At the r²SCAN ΔSCF level, an O atom (of a hydroxyl; neighbours Zn at 1.99 Å (which has 5 O), Zn at 2.00 Å (4 O), In at 2.24 Å (7 O); H at 0.984 Å; 0.98 Å from the defect) at interstitial H (charge -1; as a hydroxyl; nearest metals Ga at 2.4 Å, Zn at 2.5 Å, Zn at 2.6 Å, In at 2.7 Å and In at 2.8 Å) in InGaZnO₄ (amorphous, quench rate = 3 K/ps) (remark: a learned potential made the glass; metals trap two of the electrons, and in HSE06 such forms are almost never as stable as charge +1; includes a lasting rearrangement of the glass; without the cell's charged background, about 0.2 eV higher per unit of positive charge) shows an O 1s XPS binding energy shift vs. the mean over O atoms in the defect-free film of 1.03 eV.
At the r²SCAN ΔSCF on r²SCAN+rVV10 geometries level, an O atom (in a molecule with no bond to the surface; bonded to H and C; donating an H bond to O) of intact adsorbed acetylacetone (enol) on amorphous SiO2 with 4.1 OH per nm² (coverage 0.69 per nm²) (remark: not checked against measurements; one small patch, and a learned potential made the glass; the surface is metastable, as it has a lower form) shows a core-level O 1s binding-energy shift (relative to O bonded to H and C in gaseous Hacac) of 0.11 eV, an initial-state part of the O 1s shift (relative to O bonded to H and C in gaseous Hacac) of 0.92 eV and a final-state (screening) part of the O 1s shift (relative to O bonded to H and C in gaseous Hacac) of -0.81 eV.